Q: What does transition-state theory on optB88-vdW//r²SCAN+rVV10 give for the reaction O-H* + AlHMe2 → O-AlHMe* + CH4 (AlHMe2 = hydridodimethylaluminium) on methylated a-SiO2 representing SiOCH, with surface densities of 2.8 nm⁻² for Si-CH3 and 1.4 nm⁻² for OH (surface cell area 1.45 nm², p = 10 Pa) (remark: r2SCAN+rVV10 missed its lab check on sticking probabilities; one patch of a glass that a learned potential made; the slab may have a lower form; with estimated vibrations)?
A: The lg(k/s⁻¹) for the reaction starting from the adsorbed state, 250 °C is 8.5.

Q: What does transition-state theory on optB88-vdW//r²SCAN+rVV10 give for the reaction MoO2Br2 → MoO2Br2(HO)* (in which the surface's Si-O bond parts, with what it took from the surface in brackets) on beta-Si3N4 (0001) with 6.0 OH and 6.0 NH groups per nm² (surface cell area 1.50 nm², p = 10 Pa) (remark: r2SCAN+rVV10 missed its lab check on sticking probabilities; the slab has a lower form; with estimated vibrations)?
A: The lg(k/s⁻¹) for the reaction starting from the adsorbed state, 250 °C is -0.6.

Q: What does transition-state theory on HSE06-D3(BJ)//r²SCAN+rVV10 give for the reaction [C5H7O2]* + MoO2Cl2 → Cl* + [C5H7O2]MoO2Cl* at a full inhibitor layer of acetylacetone (enol) (bound by Hacac + OH* → C5H7O2* + H2O; 3.6 per nm²) on amorphous Al2O3 surface with an OH density of 7.2 nm⁻² (surface cell area 1.11 nm², p = 10 Pa) (remark: not checked against measurements; from a constrained structure, not a true saddle; one patch of a glass that a learned potential made; the slab has a lower form; with estimated vibrations)?
A: The lg(k/s⁻¹) for the reaction starting from the adsorbed state, 400 °C is 3.3.

Task: estimate the transition-state theory on ωB97M-V//r²SCAN+rVV10 result for the reaction ZrCl4 → ZrCl3* + Cl* on amorphous HfO2 surface with an OH density of 6.7 nm⁻² (surface cell area 1.19 nm², p = 10 Pa) (remark: r2SCAN+rVV10 missed its lab check on sticking probabilities; includes a surface proton's move; one patch of a glass that a learned potential made).
Answer: lg(k/s⁻¹) for the reaction starting from the adsorbed state, 250 °C 4.7